Calculated properties

bare W(110), tetrakis(ethylmethylamido)hafnium adsorbed on a full inhibitor layer of acetic acid (bound by AcOH → C2H3O2* + ½ H2; 7.4 per nm²), less one molecule per cell,, 1.48 nm² cell / r²SCAN+rVV10 (remark: not checked against measurements) / molecular adsorption energy (negative if bound) -0.60 eV
bare TiN(100) surface, tricarbonyl(trimethylenemethane)ruthenium adsorbed on a full inhibitor layer of pyridine (bound by pyridine → C5H4N* + ½ H2; 4.5 per nm²), less one molecule per cell,, lateral cell area: 1.78 nm² / rev-vdW-DF2//r²SCAN+rVV10 (remark: not checked against measurements) / molecular adsorption energy (negative if bound) -0.39 eV